Computed values

At the HSE06 level, the La$_4$AsTe$_3$(10$\bar{1}$0) surface (space group No. 166) (film 3.8 angstroms in thickness) shows a work function of 3.0 eV.
At the HSE06 level, Ti$_6$NbMoCo$_4$ (space group No. 139) shows a volume of 14 Å³/atom.